NbFeIr6 (space group P-6m2) was studied in hybrid DFT (HSE06) (remark: not the ground state), where its formation energy equals -0.4 eV per atom.
Within optB88-vdW, tetragonal Lu<sub>2</sub>ZrIn (space group P4/mmm, no. 123) is found to have a formation energy of -0.2 eV per atom.
AgAuBi2O4 (space group C2/m) was studied in SevenNet-0 (machine-learned potential), where its formation energy equals -0.8 eV per atom.
orthorhombic Ir<sub>2</sub>CuZn<sub>4</sub> (space group Cmmm, no. 65) was studied in DFT-PBEsol, where its formation energy equals -0.2 eV per atom.